formula, space group, theory, result
C9H12BrNO3S, "P-1, no. 2", r2SCAN+rVV10, Vzz(N) -12.0 ×10²¹ V/m²; ηQ(N) 0.06; N NQCC (absolute value) 5.95 MHz; highest ν_NQR(N) 4.55 MHz; Vzz(S) 4.48 ×10²¹ V/m²; ηQ(S) 0.29
Ge2Sc6Se3Sn, "C2/m, no. 12", r2SCAN, Vzz(Sn) 8.45 ×10²¹ V/m²; ηQ(Sn) 0.66; Vzz(Ge) -1.22 ×10²¹ V/m²; ηQ(Ge) 0.82; Ge NQCC (absolute value) 5.76 MHz; highest ν_NQR(Ge) 0.907 MHz